1. AgICl4 [C2/c]: DFT (PBE) mean atomic volume 34.4 Å3/atom
2. pyrophanite (manganese titanate), double counting: following, kelvin: 600: PBEsol+DMFT at 600 K magnetic-ion contribution to the states at the poorer edge of the DMFT gap (0 if there is no gap or a wide band sets it) 2 %, DMFT lasting moment m averaged over the Mn sites 4.8 Bohr magnetons
3. hexagonal YNb3O6 [P6_322]: DFT (PBE) density 5.86 g/cm^3, decomposition energy (negative if stable) -16 meV per atom, cohesive energy per atom 7.11 eV per atom
4. monoclinic Fe2SiO4F [C2/c]: r²SCAN+U density 3.92 g/cm^3, decomposition energy (negative if stable) 56 meV per atom
5. monoclinic (SClF2)(AsF6) [P2_1]: r²SCAN+D4 mean atomic volume 15.5 Å3/atom
6. monoclinic ordered PbBr1.25Cl0.75 [Pm]: G0W0 from r²SCAN (with r²SCAN's spin-orbit coupling added) calculated direct bandgap Eg,dir (G0W0 with SOC) 4.33 eV, calculated minimum direct gap minus fundamental gap from G0W0 with spin-orbit coupling 0.06 eV
7. Cs2MnPdCl6 [P4/mmm], transition: Néel: PBE force theorem, Monte Carlo AFM transition temperature T_N from force-theorem Jij 425 K
8. Hf9Re4Cu [P63/mmc]: DFT (r2SCAN) mean atomic volume 19.3 Å3/atom